Calculated properties

AgMoO2(AsO4) [P2_12_12_1] / r²SCAN / electronic part of the relative permittivity at the r²SCAN level 4.34
CdZn4Se5 [I-4] / r²SCAN / electronic part of the relative permittivity at the r²SCAN level 6.44
YGa3N4 [Cm] / r²SCAN / electronic part of the relative permittivity at the r²SCAN level 6.12
LiNO2·H2O [P2_1/c] / r²SCAN / electronic part of the relative permittivity at the r²SCAN level 2.18
Pb8Zr5Ti3O24 [Pm] / r²SCAN / electronic part of the relative permittivity at the r²SCAN level 5.76
C6N16 [P63/m] / r²SCAN / electronic part of the relative permittivity at the r²SCAN level 3.32
orthorhombic NaTaO3 [Pnma] / r²SCAN / electronic part of the relative permittivity at the r²SCAN level 4.75
BiHgO3 [R3] / r²SCAN / electronic part of the relative permittivity at the r²SCAN level 7.56
InGeTe3 [P-31m] / r²SCAN / electronic part of the relative permittivity at the r²SCAN level 12.97
Zn2Sn2Sb3P [C2] / r²SCAN / electronic part of the relative permittivity at the r²SCAN level 16.04
Ba2Hf3O8 [C2/m] / r²SCAN / electronic part of the relative permittivity at the r²SCAN level 3.63
Ga2GeO5 [Pnnm] / r²SCAN / electronic part of the relative permittivity at the r²SCAN level 3.28
Ho2VO4(PO4) [I-4m2] / r²SCAN / electronic part of the relative permittivity at the r²SCAN level 3.57
CaTe2O5 [P21/c] / r²SCAN / electronic part of the relative permittivity at the r²SCAN level 3.55
Cs2KZrOF5 [I4mm] / r²SCAN / electronic part of the relative permittivity at the r²SCAN level 2.33
ZrP2O7 [Pnnm] / r²SCAN / electronic part of the relative permittivity at the r²SCAN level 2.68
C40 CrSi2 / r²SCAN / electronic part of the relative permittivity at the r²SCAN level 26.78 [experiment: electronic permittivity 28.1]
AgAuO2 [P2_1/c] / r²SCAN / electronic part of the relative permittivity at the r²SCAN level 8.25
HfSi2O6 [C2/c] / r²SCAN / electronic part of the relative permittivity at the r²SCAN level 2.89
Zr3SnO8 [P1] / r²SCAN / electronic part of the relative permittivity at the r²SCAN level 4.70
In(IO3)2(OH)·H2O [P-1] / r²SCAN / electronic part of the relative permittivity at the r²SCAN level 3.54
Mg2HgZnSe4 [I-42m] / r²SCAN / electronic part of the relative permittivity at the r²SCAN level 5.95
LT-ZrMo2O8 / r²SCAN / electronic part of the relative permittivity at the r²SCAN level 3.46
CuAlGeSe4 [I-4] / r²SCAN / electronic part of the relative permittivity at the r²SCAN level 8.30
La3Ga5SnO14 [P321] / r²SCAN / electronic part of the relative permittivity at the r²SCAN level 3.80
TiS3 [P21/m] / r²SCAN / electronic part of the relative permittivity at the r²SCAN level 9.71
HgO [P3221] / r²SCAN / electronic part of the relative permittivity at the r²SCAN level 5.72
K2AgVSe4 [Fddd] / r²SCAN / electronic part of the relative permittivity at the r²SCAN level 5.48
BaRh2Si9 [C2/c] / r²SCAN / electronic part of the relative permittivity at the r²SCAN level 28.20
Sr2Hf7O16 [R-3] / r²SCAN / electronic part of the relative permittivity at the r²SCAN level 4.23
double perovskite Ba2MgWO6 [Fm-3m] / r²SCAN / electronic part of the relative permittivity at the r²SCAN level 4.22
BiO(NO3) [Aem2] / r²SCAN / electronic part of the relative permittivity at the r²SCAN level 3.98